Computed values

AlBAsSb (R3m, rhombohedral), (11-20) face, 5.8 Å thick layer
functional: DFT-PBE
work function: 4.92 eV